Calculations on the gas-phase reaction Zr(MeCp)Me3 → Zr(MeCp)Me2 + Me with PBE0-D3(BJ) yield a Zr-C distance to the leaving ligand in the reactant of 2.237 Å, a total Wiberg-Mayer bond order to the leaving ligand of 0.84, a relaxed force constant of the bond that breaks of 169 N/m, a Bader charge on the leaving ligand in the reactant of -0.57 e and an electronic dissociation energy to unrelaxed fragments of 355 kJ/mol.